Computed values

Calculations on the (10-10) surface of Y3Ag2Al [P-3m1] (17.5 Å film) with DFT-PBEsol yield a surface energy γ of 1.23 J/m^2.
With PET-OMat-S (machine-learned potential), we obtain for Hf5ZrFe8In2 [C2/m] an E$_{form}$ of -0.19 eV per atom.
Calculations on copper-site silver (Ag$_{\mathrm{Cu}}$) (site 3 of 3) in triclinic C$_3$Cu$_2$S$_3$ [No. 2] (1 out of 8) with DFT-HSE06 (remark: doubtful: it includes the strain energy of another functional's geometry) yield an energy of substitution of 0.29 eV.
Calculations on a (100)-oriented surface of tetragonal CdMg$_2$Se$_5$Zn$_2$ [No. 119] (6.2 Å thick) with DFT-HSE06 yield a theoretical E$_g$ of 2.71 eV.
With DFT-PBEsol, we obtain for neutral antisite zinc on the mercury sublattice (Zn$_{\mathrm{Hg}}$) in tetragonal Hg$_2$S$_4$SeZn$_3$ [No. 119] (relative to the pure elements, supercell of 30 atoms) a ΔE$_f$ of -1.22 eV.
With DFT-r2SCAN, we obtain for a neutral vacant nickel site (Va$_{\mathrm{Ni}}$) in hexagonal MgNi [No. 194] (supercell of 36 atoms) a density of states within about 0.4 eV of the Fermi energy of 0.695 states/eV per atom.
With PET-MAD-S 1.6 (machine-learned potential), we obtain for tetragonal Rh$_5$ScTi$_4$ [No. 123] a shear modulus (VRH average) of 41.74 GPa, an E$_{VRH}$ of 114.9 GPa, a second-order elastic constant C$_{11}$ of 201.9 GPa, a second-order elastic constant C$_{12}$ of 126.8 GPa, a second-order elastic constant C$_{13}$ of 136.3 GPa and a second-order elastic constant C$_{33}$ of 193.3 GPa.
Calculations on monoclinic Nb$_2$Se$_6$W [No. 12] with DFT-r2SCAN yield a density of states within about 0.4 eV of the Fermi energy of 0.316 states/eV per atom.
With DFT-r2SCAN, we obtain for Pd7Ag6 [R-3m] (remark: doubtful) a density of states within about 0.4 eV of the Fermi energy of 0.486 states/eV per atom.
With DFT-r2SCAN, we obtain for monoclinic As$_3$MoNb [No. 12] a density of states within about 0.4 eV of the Fermi energy of 0.446 states/eV per atom.
Calculations on orthorhombic LuS$_3$Y [No. 63] with AM05 (remark: doubtful: it includes the strain energy of another functional's geometry) yield an E$_{form}$ of -2.10 eV per atom.
Calculations on a neutral Zr-on-Sn antisite in Zr5AlSn2 [C2/c] (32-atom cell, from the pure elements) with DFT-PBEsol yield a ΔE$_f$ of 2.32 eV.
Calculations on neutral fluorine in an interstitial position (F$_{\mathrm{i}}$) in cubic InLiO$_8$Rh$_4$ [No. 216] (relative to the pure elements, supercell of 28 atoms) with mBEEF (remark: doubtful: it includes the strain energy of another functional's geometry) yield a ΔE$_f$ of -0.81 eV.
Calculations on a neutral As vacancy in NaScAs2O7 [C2] (33-atom cell, from the pure elements) with rMS-RPBEl (remark: doubtful: it includes the strain energy of another functional's geometry) yield a ΔE$_f$ of 8.04 eV.
Calculations on a (110)-oriented surface of tetragonal O$_4$WZr [No. 141] (7.0 Å thick) with DFT-PBEsol yield a surface energy γ of 1.11 J/m^2.
Calculations on triclinic Ca$_2$MoN$_3$ [No. 2] with DFT-HSE06 yield a theoretical E$_g$ of 1.86 eV.
Calculations on the (010) surface of Ca6O5F [C2/m] (10.1 Å film) with DFT-HSE06 yield a theoretical E$_g$ of 0.00 eV.
With vdW-DF-cx, we obtain for a (0001)-oriented surface of rhombohedral Al$_4$CoNi$_2$ [No. 166] (19.4 Å thick) a work function Φ of 4.10 eV.
With WC, we obtain for the (100) surface of HgZn4Te5 [I-4m2] (8.7 Å film) (remark: doubtful: it includes the strain energy of another functional's geometry) a surface energy γ of 0.34 J/m^2.
Calculations on tetragonal Cr$_4$Ir$_5$V [No. 123] with DFT-PBEsol yield an E$_{form}$ of -0.25 eV per atom.
Calculations on a (110)-oriented surface of cubic AlIrRuTi [No. 216] (10.7 Å thick) with TASK (remark: doubtful) yield a work function Φ of 4.24 eV.
With DFT-HSE06, we obtain for a (101)-oriented surface of tetragonal CaSc$_4$Zn$_5$ [No. 123] (6.6 Å thick) (remark: doubtful: it includes the strain energy of another functional's geometry) a surface energy γ of 1.41 J/m^2.
With PET-OMat-S (machine-learned potential), we obtain for a neutral vacant hydrogen site (Va$_{\mathrm{H}}$) (site 2 of 2) in rhombohedral H$_2$HfSe [No. 160] (relative to the pure elements, supercell of 32 atoms) a ΔE$_f$ of 0.35 eV.
Calculations on Sr2GeO4 [Fddd] with DFT-PBEsol yield a theoretical E$_g$ of 3.51 eV.